Simulation summary

With HSE06, we obtain for Na$_{18}$AuV$_5$Cl$_{36}$ [P2/m] (remark: the magnetic order is undecided) a highest magnetic moment on any atom of 1.75 Bohr magnetons, a magnetization of 0.07 T and a magnetic energy difference ΔE = E$_{other}$ − E$_{FM}$ (lowest-energy other order) of 0.0 meV per magnetic atom.
Measurements on MgFe2O4 (spinel, Fd-3m) find an ordered moment of 3.89 μB (for Fe, Fe3+ on tetrahedral A site, 14 mol% Mg on A sites, neutron diffraction) and a saturation magnetisation of 0.14 T. With r2SCAN, we obtain for magnesium ferrite (MgFe$_2$O$_4$) [P2/c] a highest magnetic moment on any atom of 3.79 Bohr magnetons, a magnetization of 0.00 T and a magnetic energy difference ΔE = E$_{other}$ − E$_{FM}$ (lowest-energy other order) of -322 meV per magnetic atom.
With r2SCAN+U, we obtain for Cu$_3$Mn$_2$Ta$_2$O$_{12}$ [Pn$\bar{3}$] a highest magnetic moment on any atom of 2.58 Bohr magnetons, a magnetization of 0.18 T and a magnetic energy difference ΔE = E$_{other}$ − E$_{FM}$ (lowest-energy other order) of -69 meV per magnetic atom.
With r2SCAN+rVV10, we obtain for SrY4Ga5 [Cmcm] (remark: the magnetic order is undecided) a highest magnetic moment on any atom of 0.10 Bohr magnetons, a magnetization of 0.03 T and a Fermi-level spin polarization magnitude of 28 %.